LiMnO2 (P2/c), +1.5% shear strain between [001] and [010]
functional: SevenNet-0 (machine-learned potential)
energy difference ΔE with respect to the unstrained lattice: 0.351 meV per atom
shear stress τ: 0.767 GPa

theta-CuGa2, uniaxially strained by +0.5% along [110]
functional: CHGNet 0.3.0 (machine-learned potential)
energy difference ΔE with respect to the unstrained lattice: 0.041 meV per atom
uniaxial stress (tension positive): 0.154 GPa

zinc tin nitride (R3m), +1% equibiaxial strain in (0001)
functional: r²SCAN+rVV10
energy difference ΔE with respect to the unstrained lattice: 2.736 meV per atom
average in-plane stress (σ_xx + σ_yy)/2 (tensile > 0): 3.229 GPa

TiPtSi (titanium platinum silicide) (Pnma), (100) in-plane biaxial strain of +2.4%, no out-of-plane cell relaxation
functional: MACE-MPA-0 (machine-learned potential)
energy difference ΔE with respect to the unstrained lattice: 23.89 meV per atom
average in-plane stress (σ_xx + σ_yy)/2 (tensile > 0): 9.879 GPa

Cd3Hg3S4Se2 (Cm), uniaxially strained by +0.8% along [100]
functional: Stillinger-Weber (force field)
energy difference ΔE with respect to the unstrained lattice: 0.408 meV per atom
uniaxial stress (tension positive): 0.629 GPa

InGaSb2 (indium gallium antimonide) (P3m1), -1% equibiaxial strain in (0001)
functional: PBE+D3
energy difference ΔE with respect to the unstrained lattice: 1.954 meV per atom
average in-plane stress (σ_xx + σ_yy)/2 (tensile > 0): -0.988 GPa

smithsonite (ZnCO3) (R-3c), -2.4% uniaxial strain along [0001]
functional: PET-MAD-S 1.6 (machine-learned potential)
energy difference ΔE with respect to the unstrained lattice: 2.030 meV per atom
uniaxial stress (tension positive): -2.936 GPa

SSb2Te2 (C2/m), under +1.5% shear between [010] and [100]
functional: PET-OMat-S+D3(BJ) (machine-learned potential)
energy difference ΔE with respect to the unstrained lattice: 0.489 meV per atom
shear stress τ: 0.366 GPa

hexagonal barium titanate, ε = +2% along [0001], all other strain components zero
functional: rigid-ion Morse (force field)
energy difference ΔE with respect to the unstrained lattice: 5.038 meV per atom
uniaxial stress (tension positive): 5.960 GPa

Ga3AlSb4 (gallium aluminum antimonide) (Pmm2), ε = +1.5% along [010], all other strain components zero
functional: PET-MAD-S 1.6+D3(BJ) (machine-learned potential)
energy difference ΔE with respect to the unstrained lattice: 1.927 meV per atom
uniaxial stress (tension positive): 1.397 GPa

zinc aluminum selenide (I-4), ε = -3% along [001], all other strain components zero
functional: PBE
energy difference ΔE with respect to the unstrained lattice: 4.315 meV per atom
uniaxial stress (tension positive): -1.873 GPa

intermetallic CoFe (Amm2), +2.4% equibiaxial strain in (100)
functional: EAM (force field)
energy difference ΔE with respect to the unstrained lattice: 13.12 meV per atom
average in-plane stress (σ_xx + σ_yy)/2 (tensile > 0): 7.274 GPa

Lu2AsPO8 (I-4m2), -1.6% biaxial strain in the (100) plane
functional: SevenNet-0+D3(BJ) (machine-learned potential)
energy difference ΔE with respect to the unstrained lattice: 7.327 meV per atom
average in-plane stress (σ_xx + σ_yy)/2 (tensile > 0): -6.335 GPa

cubic barium zirconate, uniaxially strained by -1% along [111]
functional: rigid-ion Morse (force field)
energy difference ΔE with respect to the unstrained lattice: 1.001 meV per atom
uniaxial stress (tension positive): -2.165 GPa

TaMo3Se8 (tantalum molybdenum selenide) (Imm2), -1% equibiaxial strain in (010)
functional: PBE+D3(BJ)
energy difference ΔE with respect to the unstrained lattice: 2.895 meV per atom
average in-plane stress (σ_xx + σ_yy)/2 (tensile > 0): -2.214 GPa

WC (P63mc), +3.6% biaxial strain in the (0001) plane
functional: MACE-MPA-0 (machine-learned potential)
energy difference ΔE with respect to the unstrained lattice: 49.01 meV per atom
average in-plane stress (σ_xx + σ_yy)/2 (tensile > 0): 16.45 GPa